Q: What does r²SCAN give for Ca2AgO3 (C2/m)?
A: The magnetic moment is 0.00 μB/atom.

Task: estimate the r2SCAN+rVV10 result for K2MgSnTe4 (I-42m).
Answer: average volume per atom 33.7 Å³ per atom

Task: estimate the optB86b-vdW result for BiSb3Te6 (R3m).
Answer: magnetic moment 0.00 μB/atom

Task: estimate the r2SCANh result for SrMg3SnN4 (Cm).
Answer: magnetic moment 0.00 μB/atom

Task: estimate the r²SCAN result for the (010) CsTlHg2Se4 surface (I222).
Answer: ionisation energy 5.90 eV

Task: estimate the Boltzmann equation in PBEsol result for Hf6ON (R-3) (temperature: 300, grain: 20) (remark: without scattering by electrons; metallic, and in good metals electrons carry most of the heat; the lattice part leaves out scattering by electrons, so may be too high).
Answer: average phonon thermal conductivity at 300 K from Boltzmann transport with the PBEsol functional 13.13 W m-1 K-1, smallest principal value of the PBEsol BTE lattice thermal conductivity tensor at 300 K 12.62 W m-1 K-1, max/min anisotropy ratio of κ_lat at 300 K from Boltzmann transport calculations using the PBEsol functional 1.12 and directionally averaged κ_L at 300 K for 20 nm grains from the PBEsol phonon BTE 4.30 W m-1 K-1

Q: What does revTPSS give for CsCl-type MnHg (Pm-3m)?
A: The magnetic moment is 0.00 μB/atom.

Q: What does r²SCAN give for NbPd6In (P4/mmm)?
A: The average volume per atom is 15.6 Å³ per atom.